Calculated properties

crystal & space group & system & functional & remark & result \\
\hline
reaction MoO$_2$Br$_2$* + Si* → MoO$_2$Br* + SiBr* on Si-terminated Mo$_3$Si(110) precovered with 17.7 Si per nm² & - & 1.35 nm² cell & harmonic transition-state theory on r2SCAN+rVV10//rev-vdW-DF2 & the same calculation in rev-vdW-DF2 missed its lab check on clean surfaces' barriers; the surface itself rearranges; an adsorbed state may be short-lived; the layer rearranges into a higher form than its reference, and a lower one may exist; the search may have missed a lower arrangement of the layer; a lower path, on which other bonds change too, may exist; a lower minimum lies just before the saddle & log10(k$_f$/s⁻¹) at 200 °C, per site at unit coverages 8.6; log10(k$_f$/s⁻¹) at 300 °C, per site at unit coverages 9.3; log10(k$_f$/s⁻¹) at 400 °C, per site at unit coverages 9.7 \\
amorphous phase of In-Ga-Zn-O with 1:4:1 cation stoichiometry & - & Ga atom (bonded to 4 O; 3.77 Å from the defect) at interstitial H (charge +1; as a hydroxyl; nearest metals Ga at 2.5 Å, Ga at 2.6 Å, Ga at 2.6 Å, Ga at 3.1 Å and Ga at 3.2 Å) & HSE06 on r2SCAN geometries & such values missed their lab check; a learned potential made the glass & ⁷¹Ga QCC (C_Q) 16.9 MHz \\
(2×1)-reconstructed Si(100) surface with one H per dimer atom, to which 5.1 HF per nm² are then added & - & recoil ejection of SiF3 from the surface, kick along the outward normal to the group SiF3 as a whole, which has 1 Si-Si bond to the surface and whose Si lies 1.48 Å below the highest atom, 1.18 nm² cell at 0 K & r2SCAN molecular dynamics & not checked against measurements & estimated outward kinetic energy E$_k$ retained by SiF$_3$ after ejection by a recoil of 5.412 eV 0.03 eV; estimated outward kinetic energy E$_k$ retained by SiF$_3$ after ejection by a recoil of 5.71 eV 0.27 eV; estimated outward kinetic energy E$_k$ retained by SiF$_3$ after ejection by a recoil of 6.037 eV 0.78 eV \\
bare Si0.5Ge0.5(100), with buckled dimers (p(2×2)) & - & Cl atom (bonded to Ta; Cl-Ta 2.25 Å) of intact adsorbed TaCl5, coverage 0.82 per nm² & r2SCAN ΔSCF on r2SCAN+rVV10 geometries & not checked against measurements; one random arrangement of the alloy; partly dissociated, with a bond stretched by over 18% & initial-state part of the Cl 2p3/2 BE shift, referenced to Cl bonded to Ta in gaseous TaCl$_5$, mean over 5 such atoms 0.47 eV \\
bare buckled-dimer Ge(100)-p(2×2) surface & - & band of the C-H stretch of CH3 bonded to N (the 3rd highest in wavenumber of 3 such; one mode per cell) at the reacting site after the step Hf(NMe2)4 → Hf(NMe2)3* + NMe2*, 1.3 nm² cell & r2SCAN+rVV10 & not checked against measurements; the product may have lower forms & infrared intensity per cell for polarization perpendicular to the surface 18 km/mol \\
polar orthorhombic (Pca21) Hf0.75Zr0.25O2 with Ga on 6.25% of the cation sites and compensating vacancies on 1.56% of the O sites & - & stress-free, one quasi-random Hf23Zr7Ga2O63 cell, uniform polarization reversal through the tetragonal structure & r2SCAN+rVV10 & the tetragonal structure is distorted & volume per cation at the transition state 33.38 Å3; calculated bandgap (at the transition state) 4.17 eV \\
interstitial H atom close to the interface between SiO$_2$ and Si(001) (model no. 2) & - & 1.2 Å into the Si from interface 1, bonded to 2 Si at charge +1, bonded to 1 O at charge -1 & HSE & one site in one model; this method missed its lab check & E(+1/0) − E$_V$, with E$_V$ of Si 0.56 eV; distance of the (+1/0) trap level below E$_C$ of Si 0.57 eV; ε(+1/0) − E$_{VBM}$, a-SiO$_2$ 4.32 eV; energy from the +1/0 transition level up to the amorphous SiO$_2$ CBM 3.15 eV \\
the aqueous cleavage of the Si-O bond of Si(OH)2-O in the ring Si(OH)2O(SiH2O)3 (a cluster model of SiO2) by H2PO4⁻ & - & 3 further explicit waters, etchant at 1 mol/L, associative path & LC-ωPBE-D3(BJ)/SMD//B3LYP-D4 & this method missed its lab check; the change with temperature is unreliable & log10 of the per-bond transition state theory rate in s⁻¹ at 80 °C in 1 M etchant 1.8; log10 of the per-bond transition state theory rate in s⁻¹ at 160 °C in 1 M etchant 1.8 \\
CH$_2$OH adsorbed on Ru(0001) precovered with 1.3 cod per nm² & - & 1.59 nm² cell, cod: 1,5-cyclooctadiene & rev-vdW-DF2 & this method missed its lab check on clean surfaces & formation energy w.r.t. CH$_4$(g) + H$_2$O(g) + H$_2$(g) 0.89 eV \\
monoclinic hafnia & P2$_1$/c, #14 & complex formed by a Sn-on-Hf substitution and a Sn-on-Hf substitution, charge -1, spin 1/2, about C1 symmetry, nucleus: Sn with 6 O at 2.06 to 2.43 Å, part of the defect and with the most spin & DD-PBE0 on HSE06 geometries & this charge is never the stable one & Voronoi spin population of the atom 0.400 electrons \\
Al$_2$Sc & Fd-3m, #227 & freestanding NW (wire axis ∥ [110], D = 0.95 nm), 21 atoms per repeat, as Al14Sc7 & RPBE on rescaled r2SCAN geometries & - & largest local magnetic moment on any atom 0.43 μB; lowest site magnetic moment (largest moment taken as positive) 0.00 μB; signed sum of atomic magnetic moments in the 21-atom cell 2.60 μB \\
alpha-quartz silicon dioxide & P3$_2$21, #154 & complex formed by a Hf-on-Si substitution and a Hf-on-Si substitution, in its lowest form at each charge & HSE & the pair may not be bound; the supercell may bias an open shell's anisotropy; it may have changed its form; not checked against measurements & Fermi level above E$_V$ at which the stable charge state changes between 0 and -1, with +2% biaxial strain in the (001) plane 6.967 eV \\
amorphous phase of In-Ga-Zn-O with 3:2:1 cation stoichiometry & - & O atom (neighbours Ga at 1.88 Å (which has 3 O), Zn at 1.93 Å (4 O), Zn at 1.95 Å (4 O), In at 2.29 Å (6 O); 2.81 Å from the defect) at an O vacancy holding two H (charge 0; as two H on metals; the missing O was bonded to 1 In and 2 Ga; nearest metals Ga at 2.1 Å, In at 2.1 Å, Ga at 2.4 Å, Ga at 3.2 Å and In at 3.7 Å) & LAK ΔSCF on r2SCAN geometries & not checked against measurements; a learned potential made the glass & O 1s core-level binding energy shift relative to the O average in the defect-free film 0.08 eV \\
non-crystalline In-Zn oxide of metal composition In:Zn = 1:3 & - & Zn atom (bonded to 4 O; 2.57 Å from the defect) at interstitial H (charge +1; as a hydroxyl; nearest metals Zn at 2.4 Å, Zn at 2.4 Å, Zn at 2.6 Å, In at 2.6 Å and In at 2.9 Å) & LAK on r2SCAN geometries & such values missed their lab check; a learned potential made the glass & C_Q(⁶⁷Zn) 23.2 MHz \\
Cl at the Σ3 (111)[1-10] symmetric tilt grain boundary in bcc W & - & interstitial, 2.87 solute atoms per nm² & r2SCAN + Landauer transport & this method missed its lab check on pure metals' clean boundaries; the solute changed the boundary's structure; the functionals differ widely on the added resistance; may not be converged; the boundary changed form in its last relaxation & RA_doped − RA_clean -0.21 fΩ m²; RA product 1.26 fΩ m²; R̄ 51.5 %; conductance per area from the Landauer formula 0.4098 ×10¹⁵ S/m² \\
gaseous AlH2(SiH3) & - & name: dihydrido(silyl)aluminium & G0W0@ωB97X-D3(BJ)//ωB97X-D3(BJ) & not checked against measurements & IE of occupied level 2, numbered from the top with degenerate levels merged 11.4 eV; IE of occupied level 3, numbered from the top with degenerate levels merged 12.6 eV; IE of occupied level 4, numbered from the top with degenerate levels merged 14.4 eV; IE of occupied level 5, numbered from the top with degenerate levels merged 17.9 eV \\
rutile GeO2 & P42/mnm & Co on Ge's site, charge -2, spin 3/2, about D2h symmetry, nucleus: Ge with 6 O at 1.81 to 1.93 Å, 2.84 Å from the atom with the most spin, mean of 2 alike & DD-PBE0 on HSE06 geometries & the isotropic part lacks core polarization & isotropic ⁷³Ge hyperfine constant 2.24 MHz; b(⁷³Ge) (hyperfine tensor with A∥ = a + 2b) -0.10 MHz \\
gaseous NiCl2(SMe2) & - & name: dichloro(dimethyl sulfide)nickel & G0W0@ωB97X-D3(BJ)//ωB97X-D3(BJ) & not checked against measurements & IE of occupied level 31, numbered from the top with degenerate levels merged 23.9 eV; IE of occupied level 32, numbered from the top with degenerate levels merged 26.4 eV \\
non-crystalline In-Ga oxide of metal composition In:Ga = 1:5 & - & Ga atom (bonded to 4 O; 3.35 Å from the defect) at interstitial H (charge -1; as H on metal; nearest metals Ga at 1.5 Å, Ga at 2.7 Å, Ga at 2.9 Å, In at 3.2 Å and Ga at 3.3 Å) & r²SCAN & such values missed their lab check; a learned potential made the glass; usually not the lowest form at this charge; includes a lasting rearrangement of the glass & ⁷¹Ga QCC (C_Q) 33.7 MHz; EFG asymmetry parameter η 0.30 \\
SiO$_2$/4H-SiC(11-20) stack & - & Si atom (bonded to 3 C at 1.86 to 1.97 Å; 1.8 Å from the defect's centre; 7.1 Å into the 4H-SiC from the interface) at a C vacancy (charge 0; 6.9 Å into the 4H-SiC from the interface) in a stack & PBEsol ΔSCF on HSE06 geometries & atoms' shifts narrowly missed their lab check; one small model of the interface; the frozen core made Si's shifts 12% too large in test molecules & XPS binding-energy shift of Si 2p from the same atom's defect-free value -0.34 eV; initial-state contribution to the Si 2p core-level shift relative to the same atom without the defect 0.18 eV; final-state relaxation contribution to the Si 2p BE shift vs. the same atom with no defect -0.52 eV \\
amorphous Si$_2$N$_2$O terminated with 1.7 NH$_2$, 3.4 OH and 3.4 NH per nm² & - & B atom (bonded to 3 Cl, and to O of the surface) of intact adsorbed BCl3, coverage 0.85 per nm² & HSE06 ΔSCF on r2SCAN+rVV10 geometries & not checked against measurements; one small patch, and a learned potential made the glass; the surface is metastable, as it has a lower form; a bond of the surface opens & XPS chemical shift of B 1s vs. B bonded to 3 Cl in BCl$_3$(g) -2.88 eV \\
copper (Cu) & Fm-3m, #225 & Rh diffusion by exchange with a vacancy, on Cu's site, paired with a vacancy of Cu & optB86b-vdW on r2SCAN geometries & the same calculation in r2SCAN missed its lab check on differences between solutes & activation energy of diffusion with equilibrium vacancies 2.32 eV; diffusion activation energy at constant vacancy concentration 1.18 eV \\
subsurface interstitial O under the ferromagnetic Ni(111) surface & - & the most weakly bound atom of an adsorbed layer of 4.2 O atoms/nm² (2 per cell), with the others left on the surface, most stable site up to 2.15 Å deep & rev-vdW-DF2 & - & height of O relative to the top atomic plane of the clean surface -0.65 Å; shortest O–Ni distance 1.83 Å; minimum separation between this O and the remaining O adatoms 4.69 Å; Bader charge on O -0.97 e; Δm$_{tot}$ of the slab -0.9 μB \\
Be-doped wurtzite ZnO with Be on 25% of cation sites & - & (0001) film at 0% biaxial strain, one quasi-random Zn36Be12O48 cell, uniform polarization reversal through the layered hexagonal structure & LDA & the same calculation in r2SCAN+rVV10 missed its lab check; real films switch at far lower fields & intrinsic E$_c$ from the steepest slope of the path (forward) 33.1 MV/cm; intrinsic coercive field from max. dE/dP along the path, backward switching 34.7 MV/cm \\
amorphous HfO$_2$ on single-layer WS$_2$ & - & W atom (bonded to 5 S at 2.37 to 2.42 Å; 2.4 Å from the defect's centre; 3.0 Å into the monolayer WS2 from the other interface) at an S vacancy (charge -1; spin moment 1 μB; 1.5 Å into the monolayer WS2 from the interface) in a stack & PBEsol ΔSCF on HSE06+D3(BJ) geometries & atoms' shifts narrowly missed their lab check; one small model of the interface; the mean of any spin-split line & XPS binding-energy shift of W 4f from the same atom's defect-free value -0.79 eV \\
NH3 adsorbed on Mo(110) precovered with 1.1 PhMe per nm² & - & 1.75 nm² cell & RPBE//rev-vdW-DF2 & the same calculation in rev-vdW-DF2 missed its lab check on clean surfaces & adsorption energy E$_{ads}$ (negative = bound) -0.46 eV \\
amorphous In-Ga oxide (In:Ga = 1:2) & - & O atom (bonded to 2 In and 2 Ga; 3.52 Å from the defect) at an O vacancy holding two H (charge +2; as one H on metal and a hydroxyl; the missing O was bonded to 3 Ga; nearest metals Ga at 2.0 Å, Ga at 2.1 Å, Ga at 2.3 Å, Ga at 2.8 Å and Ga at 3.1 Å) & r²SCAN & such values missed their lab check; a learned potential made the glass & ¹⁷O quadrupolar coupling constant C_Q 4.45 MHz; EFG asymmetry parameter η 0.72 \\
unmodified AlN (10-10) surface & - & ordered monolayer of the phosphonic acid C11H25O3P (R-PO(OH)2 → RPO3H* + H*, R = undecyl, H* on a surface anion), 2.59 molecules per nm², 2 per cell & rev-vdW-DF2 & this kind of calculation missed its lab check; such tilts were far too large; protons moved, so the layer isn't quite the equation's product & mean tilt angle θ of the tails relative to the surface normal 62.5 ° \\
aqueous cleavage of the Si-Si bond of SiH(OSiH3)2-SiH3 (a cluster model of silicon's native oxide) by acid hydrolysis with H3O⁺ & - & 3 further explicit waters, etchant at 1 mol/L, direct path with no adduct & ωB97M-V/SMD//B3LYP-D4 & this method missed its lab check; probably too high, as the hydronium must stay beside the bond & Gibbs free energy of activation ΔG‡ at 25 °C for the greatest climb from the reactants or any previously reached minimum 158.8 kJ/mol; log10 of the per-bond transition state theory rate in s⁻¹ at 25 °C in 1 M etchant -15.0; log10 of the bimolecular Eyring rate constant per bond (L mol⁻¹ s⁻¹, 25 °C, dilute limit) -15.0 \\
Si2Cl6 adsorbed on fluorinated bixbyite Y2O3(111), with 3.1 bridging F per nm² & - & coverage 0.52 per nm², intact & r2SCAN+rVV10 & at best metastable, as a reacted form is lower in r2SCAN+rVV10 & surface distortion energy 1.44 eV; adsorbate strain energy (distortion/interaction analysis) 3.42 eV; interaction energy of the deformed adsorbate and surface -7.25 eV; ΔE$_c$,nl on adsorption (nonlocal dispersion term) -0.68 eV \\
first intermediate in the aqueous cleavage of the Si-N bond of Si(NH2)2(OH)-N(SiH3)2 (a cluster model of silicon nitride) by two HF & - & 3 further explicit waters, etchant at 1 mol/L, its parts already together, associative path; at this point: adduct & B3LYP-D4/C-PCM & - & Si–N_LG distance (LG: leaving group) 1.762 Å; d(Si–F) of the new bond 1.713 Å; ∠(new bond, bond to LG) 96 ° \\
the gas-phase protolysis GeCl4 + (CH3)2NNH2 → GeCl3NHN(CH3)2 + HCl & - & - & r2SCAN-D4//ωB97X-D3(BJ) & the same calculation in ωB97M-V missed its lab check on activation energies & activation enthalpy ΔH‡ at 298 K for the singlet pathway from isolated reactants 47.6 kJ/mol \\